DFT results

compound	symmetry	case	functional	remark	result
orthorhombic TiZrSn2O6	Pmm2, no. 25	+1.5% uniaxial strain along [010]	rev-vdW-DF2	-	calculated min. direct gap 1.559 eV
rhombohedral BaTiO3	R3m	+1% biaxial strain in the (0001) plane	MACE-MPA-0 (machine-learned potential)	-	strain energy 2.325 meV per atom; mean in-plane stress (negative in compression) 2.686 GPa
Ba2CaWO6	Fm-3m	on the lattice of Sr2CaWO6	DFT (PBEsol)	-	average nearest-neighbor distance ⟨dNN⟩ 2.144 Å; average Ba-site bond length (12 nearest neighbors) 2.920 Å
trigonal Ge2C	P-3m1, no. 164	-	DFT (PBE)	-	volume 17.8 A^3/atom
CuZr	Cmcm	+3% uniaxial strain along [001]	vdW-DF-cx	-	density of states within about 0.2 eV of the Fermi energy 0.998 states/eV per atom; average vF 2.288 10⁵ m/s
trigonal Si6CGe5	P3m1, no. 156	+1.5% biaxial strain in the (0001) plane	PET-MAD-S 1.6 (machine-learned potential)	-	strain energy 4.922 meV per atom; mean in-plane stress (negative in compression) 2.667 GPa
trigonal Hg2STe	P3m1, no. 156	-	PET-OMat-S (machine-learned potential)	-	lowest zone-center optical phonon frequency (negative if imaginary) 19.43 cm⁻¹
monoclinic VTa3O10	Pm, no. 6	on the lattice of Ta3NbO10	HSE06 hybrid DFT	-	calculated VBM–CBM gap 2.90 eV
α-Bi2SeO5	Aem2	+1.6% biaxial strain in the (001) plane	PBE0	doubtful: the step to a band edge, which was taken from another method's bands, may not hold here	calculated VBM–CBM gap 4.72 eV
monoclinic Pd5Co2Pt	Pm, no. 6	-	MACE-MPA-0 (machine-learned potential)	-	volume 14.5 A^3/atom
cristobalite-like boron phosphate	-	-0.5% uniaxial strain along [110]	r2SCAN meta-GGA	doubtful	orientationally averaged effective hole mass (harmonic average) 3.644 m0
tetragonal AlIn5N6	P-4m2, no. 115	+0.75% biaxial strain in the (001) plane	r2SCAN meta-GGA	-	volume 14.7 A^3/atom
rhombohedral ZrSi5N8	R-3m, no. 166	-	PBE0@PBE	-	calculated VBM–CBM gap 3.71 eV
hexagonal MoWTe4	P-6m2, no. 187	+0.8% biaxial strain in the (0001) plane	rev-vdW-DF2	-	εzz (z normal to the (0001) plane) -0.394 %
monoclinic Hf3W4Si5	Cm, no. 8	-	DFT (PBE)	-	volume 16.8 A^3/atom
rhombohedral GeZrCSn	R3m, no. 160	-	optB86b-vdW	doubtful: it includes the strain energy of another functional's geometry	E_form 0.17 eV/atom